DFT results

Formula  Space group  System  Method  Remark  Result
silicon carbide  Imm2, orthorhombic  under an applied pressure of 15 GPa  MEAM (force field)  -  lowest zone-center optical phonon frequency (negative if imaginary) -530.9 cm⁻¹
PtNi₃W  Cm, monoclinic  -  SCAN  doubtful: it includes the strain energy of another functional's geometry  heat of formation -0.20 eV atom⁻¹